With DFT-PBE, we obtain for Al3PAsSb in No. 8 a computed direct band gap of 0.907 eV.
Calculations on Y3Sc2InN6 in No. 8 (-2.25% biaxial strain in the (010) plane) with DFT-PBEsol yield a reciprocal of the direction-averaged inverse hole effective mass of 0.541 m₀, a strain energy Es of 16.78 meV/atom and a mean biaxial stress (tension positive) of -9.313 GPa.